{"formula": "La3ZnAlSeS6", "sg": "P63", "case": "(10-10) surface, against: water", "xc": "r2SCAN+rVV10", "semilocal ionisation potential IP = E_vac − EV [eV]": 5.56, "electron affinity χ from a semilocal functional [eV]": 3.07}
{"formula": "(001)-oriented RbMgAs surface", "sg": "P4/nmm", "xc": "r2SCAN+rVV10", "semilocal ionisation potential IP = E_vac − EV [eV]": 1.81, "electron affinity χ from a semilocal functional [eV]": 0.16}
{"formula": "(010)-oriented K2MgO2 surface", "sg": "Ibam", "xc": "r²SCAN", "semilocal ionisation potential IP = E_vac − EV [eV]": 2.96, "electron affinity χ from a semilocal functional [eV]": -0.44}
{"formula": "(0001)-oriented Lu2HgSe2S2 surface", "sg": "R-3m", "xc": "r2SCAN+rVV10", "remark": "the crystal distorts in a learned potential", "semilocal ionisation potential IP = E_vac − EV [eV]": 6.89, "electron affinity χ from a semilocal functional [eV]": 5.37}